## SiMeCl3 adsorbed on bare Si(100), with buckled dimers (p(2×2)), coverage 0.85 per nm², reacted: split into SiCH3Cl2 (on Si) and Cl (on Si), 1 Si-Cl bond opened
r²SCAN+rVV10 results
remark: this method missed its lab check; other products may be lower
reactive adsorption energy relative to the gas-phase molecule (negative = exothermic): -2.49 eV

## 3C-SiC (space group F-43m), interstitial Al, charge +3, no free-carrier scattering
r²SCAN + T-matrix and Boltzmann transport results
remark: this method missed its lab check on dopants that give free carriers; the defect's scattering is probably a little low; may not be converged in the phonon mesh
phononic thermal conductivity at 300 K with 1 × 10¹⁷ defects per cubic centimeter: 504 W/(m·K)
phonon thermal conductivity at 300 K and a defect density of 1 × 10¹⁸ cm⁻³: 496 W/(m·K)
lattice thermal conductivity κl (300 K, 1e19 defects/cm³): 440 W/(m·K)
κL at 300 K with 1 × 10²⁰ defects/cm³: 287 W/(m·K)
phonon heat conductivity for 1 × 10²¹ defects per cubic centimeter at 300 K: 140 W/(m·K)

## monoclinic HfO2 (space group P21/c, no. 14), Co at an interstitial site, N↑ − N↓ equivalent to 1 μB at q = -2 and 0 μB at q = -3
DFT-r2SCAN results
remark: one charge is never the lowest (negative U); may be a broken-symmetry spin state; this method missed its lab check
charge-state transition level (3-/2-) referenced to the VBM: 4.23 eV
charge-state transition level (3-/2-) under the CBM: 0.36 eV

## (101) face of alpha-cristobalite SiO2 carrying 4.9 hydroxyls per square nanometre as single silanols, Al atom (in CH5AlN; bonded to N and C, and to 2 O of the surface) of the adsorbed product of the step O-AlMe2* + NH3 → O-AlMe(NH2)* + CH4 (earlier: AlMe3 monomer binds at O-H and loses Me as CH4), areal coverage of 0.61 per square nanometer
r²SCAN ΔSCF on r²SCAN+rVV10 geometries results
remark: not checked against measurements; the product may have lower forms
Al 2p3/2 chemical shift referenced to Al bonded to 3 C in trimethylaluminum (TMA) vapor: 0.15 eV
initial-state part of the Al 2p3/2 shift (relative to Al bonded to 3 C in gaseous AlMe3): 0.72 eV
final-state (screening) part of the Al 2p3/2 shift (relative to Al bonded to 3 C in gaseous AlMe3): -0.57 eV

## amorphous In-Ga-Zn-O (In:Ga:Zn = 2:3:1), O atom (bonded to 3 Ga; 3.93 Å from the defect) at interstitial H (charge -1; as a hydroxyl; nearest metals Zn at 2.5 Å, Ga at 2.5 Å, Ga at 2.6 Å, Ga at 2.8 Å and Ga at 3.2 Å)
HSE06 on r²SCAN geometries results
remark: such values missed their lab check; a learned potential made the glass; metals trap two of the electrons, and in HSE06 such forms are almost never as stable as charge +1
C_Q (e²qQ/h) of ¹⁷O: 6.36 MHz

## additional palladium atom in the amorphous Ru50Ta50 matrix, seeded in the largest open-volume sites and relaxed, site-averaged
DFT-r2SCAN results
remark: this method missed its lab check; a learned potential made the glass; other atoms move most in some hops; single hops understate the barrier to diffusion
activation energy of the lowest-barrier elementary jump: 0.99 eV

## Ta(OEt)5 adsorbed on hydroxylated α-Al2O3(0001), with 15.3 bridging OH per nm², molecular adsorption, coverage 0.73 nm⁻²
ωB97M-V//r²SCAN+rVV10 results
remark: not checked against measurements; counts from the monomer, though the vapour can be largely dimers
E_slab+ads − E_slab − E_ads,free: -2.18 eV

## gas-phase dissociative ionization e⁻ + PH2(NHMe) → PH(NHMe) + H⁺ + 2 e⁻
B2GP-PLYP-D3(BJ)//ωB97X-D3(BJ) results
remark: not checked against measurements
0 K thermochemical threshold energy: 16.68 eV

## gas-phase DEA pathway from SnCl(OH) to the fragment anion OH⁻ and its neutral counterpart SnCl
PBE0-D3(BJ)//ωB97X-D3(BJ) results
remark: not checked against measurements
0 K thermochemical threshold energy: 2.30 eV

## dissociation of adsorbed CH3CH(CH3)OH into adsorbed CH3CH(CH3)O and H on F-precovered Ir(111) (11.6 F atoms per nm²), supercell area of 1.03 nm²
rev-vdW-DF2 results
O–H distance in the transition state, breaking bond: 1.46 Å
imaginary frequency of the transition state (magnitude, rigid slab): 1060 cm^-1
net QTAIM charge on the adsorbate in the transition state: 0.25 e
change in forward activation energy on including zero-point energy: -0.25 eV

## GeCl4 on a distorted clean cubic TaN(100) surface, molecular adsorption, coverage 0.65 nm⁻²
rev-vdW-DF2 results
remark: partly dissociated, with a bond stretched by over 18%; the thin slab distorts; the surface is metastable, as it has a lower form; at best metastable, as a reacted form is lower in r2SCAN+rVV10
shortest bond length between an Cl atom of the adsorbate and an Ta atom of the surface: 2.48 Å

## SiO2 on Si(001), Si dangling bond (backed by three Si, a centre of the Pb family) near the interface, 1.0 Å into the Si from interface 1
TASK results
remark: one site in one model; the same calculation in HSE06 failed its lab check
U_eff = E(q+1) + E(q−1) − 2E(q) at q = 0: 1.01 eV

## Al3Ni (space group Pnma), antisite disorder, long-range order parameter 0.75, where 1 is ordered and 0 random
DFT-PBEsol results
d_min(Ni–Ni): 2.42 Å
minimum interatomic distance r_min for Ni-Al pairs: 2.28 Å
d_min(Al–Al): 2.49 Å

## wurtzite GaN (space group P63mc, no. 186), Co at the Ga position, N↑ − N↓ equivalent to 4 μB at q = 0 and 3 μB at q = -1
DFT-HSE06 results
remark: such values missed their lab check
emission linewidth at 0 K for electron capture by the 0 charge state: 0.44 eV
PL band width W(0 K) for hole capture by the -1 state: 0.44 eV

## H adatom overlayer on Al/Sc-terminated Al3Sc(111), supercell area of 1.16 nm²
rev-vdW-DF2 results
work function at a coverage of 0.9 per nm²: 4.40 eV
average QTAIM (Bader) charge per adsorbate at 0.9 nm⁻²: -0.86 e
work function at a coverage of 3.4 per nm²: 4.31 eV
average QTAIM (Bader) charge per adsorbate at 3.4 nm⁻²: -0.85 e
work function at a coverage of 6.9 per nm²: 4.21 eV
average QTAIM (Bader) charge per adsorbate at 6.9 nm⁻²: -0.83 e

## O dangling bond (backed by two Hf) with Cl in place of the O near the interface of amorphous HfO2 on monolayer WS2, a-HfO2 side of interface 2, d = 1.4 Å
HISS results
remark: one site in one model; shallow levels aren't counted
charge state stable throughout the bandgap of single-layer WS2: 0.00 e

## Ru_3 cluster on a 1T-HfS2 monolayer
r²SCAN+rVV10 results
remark: this method missed its lab check; reactions weren't searched for, so a lower one may exist
energy difference E(surface bonds broken) − E(lowest intact form): -1.41 eV

## one aluminum atom on free-standing monolayer 1H-MoS2 with a vacancy of one molybdenum and three of its sulfur neighbours (cut from the upper face), at the highest point of the minimum-energy path through the sheet
r²SCAN+rVV10 results
remark: the top is a crossing of two electronic states
z coordinate relative to the sheet's mid-plane: -1.03 Å
Bader charge of Al: 1.87 e
Hirshfeld-partitioned spin magnetization on Al: 0.02 μ_B
M_tot: 1 μ_B
distance of closest approach between Al and S atoms: 2.27 Å
distance of closest approach between Al and Mo atoms: 2.69 Å

## AlH2I(ads) on RhAl(110) with Al/Rh termination
RPBE//rev-vdW-DF2 results
remark: the same calculation in rev-vdW-DF2 missed its lab check; a bond is so stretched that an adsorbate may be little more than its pieces; some starts fell apart, so it may be short-lived
chemisorption or physisorption energy (negative if bound): -2.61 eV
formation energy, ΔE_form, using solid Al, HI gas and H2 gas as references: -2.73 eV

## amorphous In-Ga-Zn-O (In:Ga:Zn = 3:2:1), O atom (bonded to 1 In, 1 Ga and 1 Zn; 3.83 Å from the defect) at an O vacancy (charge 0; the missing O was bonded to 2 In and 1 Zn; nearest metals In at 1.6 Å, In at 2.3 Å, Ga at 2.8 Å, Zn at 2.9 Å and Ga at 3.4 Å)
DFT-r2SCAN results
remark: not checked against measurements; a learned potential made the glass; with the core hole its sign may differ
ΔEB(O 1s, initial state) with respect to the pristine-film O average: -0.06 eV
initial-state O 1s core-level binding energy shift relative to the same atom in the defect-free structure: 0.34 eV

## slab model of the orthorhombic Pca21 Hf0.5Zr0.5O2 (001) surface (free-standing, 4 cation layers), 1 × (F⁻ adsorbate on the positive side, substitutional F at an O site on the negative side) per 26 Å² cell, Hf and Zr occupying alternate planes, polar along c
r²SCAN+rVV10 results
remark: not checked against measurements
mean bond distance from F to its 2 nearest-neighbor cations at the surface the polarization points away from: 2.14 Å
mean Bader charge qB of fluorine with 2 cation neighbours at the negatively polarised face: -0.77 e
mean bond distance from O to its 2 nearest-neighbor cations at the surface the polarization points away from: 1.98 Å
mean Bader charge qB of oxygen with 2 cation neighbours at the negatively polarised face: -1.20 e
mean bond distance from O to its 3 nearest-neighbor cations at the surface the polarization points away from: 2.16 Å
mean Bader charge qB of oxygen with 3 cation neighbours at the negatively polarised face: -1.35 e

## TS of the oxidative addition Ni(CO)3(g) + CH4(g) → NiH(CH3)(CO)3(g), S = 0 pathway
ωB97X-D3(BJ) results
C-H distance (breaking bond): 2.79 Å
C-H Mayer bond order (breaking bond): 0.00
length of the developing nickel–carbon bond: 2.07 Å
Mayer bond order of the developing nickel–carbon bond: 0.68
length of the developing nickel–hydrogen bond: 1.45 Å
Mayer bond order of the developing nickel–hydrogen bond: 0.73

## amorphous In-Ga-Zn oxide (In:Ga:Zn = 3:1:2), In atom (bonded to 6 O; 3.47 Å from the defect) at interstitial H (charge -1; as H on metal; nearest metals Zn at 1.8 Å, In at 1.8 Å, Ga at 2.3 Å, Zn at 2.6 Å and In at 3.5 Å)
DFT-r2SCAN results
remark: such values missed their lab check, which had only other elements; a learned potential made the glass; usually not the lowest form at this charge
¹¹⁵In NMR quadrupolar coupling parameter C_Q: 220 MHz
ηQ: 0.29

## gaseous HfF2Cl, name: chlorodifluorohafnium
binary-encounter-Bethe (BEB) theory on Hartree-Fock orbitals with an ωB97M-V threshold results
remark: not checked against measurements; Hartree-Fock's electronic state may differ from DFT's
electron-impact total ionization cross section (TICS) at 10 eV: 0.219 Å²
electron-impact total ionization cross section (TICS) at 12 eV: 0.453 Å²
electron-impact total ionization cross section (TICS) at 15 eV: 1.09 Å²
electron-impact total ionization cross section (TICS) at 20 eV: 2.70 Å²
electron-impact total ionization cross section (TICS) at 30 eV: 5.32 Å²
electron-impact total ionization cross section (TICS) at 50 eV: 7.61 Å²